## SrAu2GeS4 in I222, no. 23
r2SCAN and r2SCAN+rVV10 results
high-frequency dielectric constant ε∞: 6.31
lattice contribution to the permittivity ε_latt: 7.90
real part of the refractive index: 2.51
optical birefringence: 0.303
reflectance in the transparent region below the gap: 0.185
electronic polarizability: 28.8 Å³ per formula unit

## Rb2Pt3S4 in Fmmm, no. 69
r2SCAN and r2SCAN+rVV10 results
high-frequency dielectric constant ε∞: 5.98
lattice contribution to the permittivity ε_latt: 3.01
real part of the refractive index: 2.44
optical birefringence: 0.538
reflectance in the transparent region below the gap: 0.176
electronic polarizability: 32.7 Å³ per formula unit

## BaZnOTe in P6_3mc, no. 186
HSE06 hybrid DFT results
high-frequency dielectric constant ε∞: 5.27
real part of the refractive index: 2.30
optical birefringence: 0.282
reflectance in the transparent region below the gap: 0.154
electronic polarizability: 14.3 Å³ per formula unit

## CsVI3 in P6_3/mmc, no. 194
r2SCAN+U+rVV10 and HSE06 results
high-frequency dielectric constant ε∞: 3.78
lattice contribution to the permittivity ε_latt: 3.07
real part of the refractive index: 1.94
optical birefringence: 0.078
reflectance in the transparent region below the gap: 0.103
electronic polarizability: 22.1 Å³ per formula unit

## SrZrO3 in P4mm, no. 99
HSE06 hybrid DFT results
high-frequency dielectric constant ε∞: 3.95
real part of the refractive index: 1.99
optical birefringence: 0.008
reflectance in the transparent region below the gap: 0.109
electronic polarizability: 8.48 Å³ per formula unit

## BaBOF3 in P2_1/c, no. 14
HSE06 hybrid DFT results
high-frequency dielectric constant ε∞: 2.36
real part of the refractive index: 1.54
optical birefringence: 0.019
reflectance in the transparent region below the gap: 0.045
electronic polarizability: 5.79 Å³ per formula unit

## Ba3Al2HfO8 in P-3m1, no. 164
HSE06 hybrid DFT results
high-frequency dielectric constant ε∞: 3.49
real part of the refractive index: 1.87
optical birefringence: 0.035
reflectance in the transparent region below the gap: 0.091
electronic polarizability: 22.9 Å³ per formula unit

## Hf2N2S in P-3m1
HSE06 hybrid DFT results
high-frequency dielectric constant ε∞: 7.42
real part of the refractive index: 2.72
optical birefringence: 0.026
reflectance in the transparent region below the gap: 0.214
electronic polarizability: 11.6 Å³ per formula unit

## SrGeO3 in Pm-3m
HSE06 hybrid DFT results
high-frequency dielectric constant ε∞: 4.00
real part of the refractive index: 2.00
optical birefringence: 0.000
reflectance in the transparent region below the gap: 0.111
electronic polarizability: 6.57 Å³ per formula unit

## AgPb4O4Cl in P4/n, no. 85
r2SCAN and r2SCAN+rVV10 results
high-frequency dielectric constant ε∞: 5.33
lattice contribution to the permittivity ε_latt: 7.12
real part of the refractive index: 2.31
optical birefringence: 0.019
reflectance in the transparent region below the gap: 0.156
electronic polarizability: 29.3 Å³ per formula unit

## Bi5CuS8 in C2, no. 5
r2SCAN meta-GGA results
high-frequency dielectric constant ε∞: 13.3
lattice contribution to the permittivity ε_latt: 83.2
real part of the refractive index: 3.64
optical birefringence: 0.495
reflectance in the transparent region below the gap: 0.324
electronic polarizability: 66.5 Å³ per formula unit

## MnW3(PO4)6 in R3
HSE06 hybrid DFT results
high-frequency dielectric constant ε∞: 3.63
real part of the refractive index: 1.90
optical birefringence: 0.008
reflectance in the transparent region below the gap: 0.097
electronic polarizability: 52.4 Å³ per formula unit

## Sr4BiAsO in I4mm, no. 107
HSE06 hybrid DFT results
high-frequency dielectric constant ε∞: 7.21
real part of the refractive index: 2.68
optical birefringence: 0.075
reflectance in the transparent region below the gap: 0.209
electronic polarizability: 33.2 Å³ per formula unit

## La3(TeO6)(BO3) in P6_3, no. 173
HSE06 hybrid DFT results
high-frequency dielectric constant ε∞: 3.60
real part of the refractive index: 1.90
optical birefringence: 0.011
reflectance in the transparent region below the gap: 0.096
electronic polarizability: 21.8 Å³ per formula unit

## CaBiO2F in P2_1/m, no. 11
HSE06 hybrid DFT results
high-frequency dielectric constant ε∞: 3.62
real part of the refractive index: 1.90
optical birefringence: 0.182
reflectance in the transparent region below the gap: 0.097
electronic polarizability: 9.37 Å³ per formula unit

## RbSF5 in Pnma, no. 62
HSE06 hybrid DFT results
high-frequency dielectric constant ε∞: 2.05
real part of the refractive index: 1.43
optical birefringence: 0.095
reflectance in the transparent region below the gap: 0.031
electronic polarizability: 7.09 Å³ per formula unit